DFT results

r²SCAN run on hexagonal Ta₉N₈ (P-6m2, #187) finished: calculated band gap = 0.00 eV
HSE06 run on tetragonal Ag₂BeSnSe₄ (I-4, #82) finished: calculated band gap = 1.43 eV
r2SCAN+rVV10 run on orthorhombic AlPO₄ (Pna2₁, #33) finished: calculated band gap = 6.31 eV; vs measured: AlPO4 (phase not stated): optical gap = 8.1 eV
HSE06 run on SrCaGe (Pnma) finished: calculated band gap = 0.87 eV
G0W0 with spin-orbit coupling run on rhombohedral MgAl₂SbAsSe₄ (R-3m, #166) finished: calculated band gap = 0.46 eV
HSE06 run on monoclinic LiAuSe₂ (C2/m, #12) finished: calculated band gap = 0.00 eV
HSE06 run on monoclinic Bi₂Te₂O₇ (C2/m, #12) finished: calculated band gap = 3.65 eV
r²SCAN run on orthorhombic Mg₆Pb₂Si (Immm, #71) (remark: without spin-orbit coupling) finished: calculated band gap = 0.20 eV
r²SCAN run on hexagonal Fe₄GaSb₃ (P6₃/mmc, #194) finished: calculated band gap = 0.00 eV
r2SCAN+U run on Fe3O2F5 (P21/c) finished: calculated band gap = 2.63 eV
HSE06 run on orthorhombic K₄CuSb₃ (I2₁2₁2₁, #24) finished: calculated band gap = 0.78 eV
r²SCAN run on tetragonal CsPbSn (I-42m, #121) finished: calculated band gap = 0.55 eV